DFT results

[N12] zirconium vanadium boride ZrV2B2 [I4/mmm, tetragonal], vanadium-site Ta, 1 in 10: density of states within about 0.4 eV of the Fermi level = 0.525 states/eV per atom
[PBEsol] magnesium copper phosphide Mg2Cu3P [P6_3/mmc, hexagonal], P-site As, 1 in 6: density of states within about 0.4 eV of the Fermi level = 0.238 states/eV per atom
[PBEsol] GeSiCSn [Cm], Ga substituting for Si (site 3 of 3), 8.33% Ga: density of states within about 0.4 eV of the Fermi level = 0.108 states/eV per atom
[HSEsol] B2 ruthenium aluminide [Pm-3m, cubic], Al-site Mg, 1 in 16: density of states within about 0.4 eV of the Fermi level = 0.608 states/eV per atom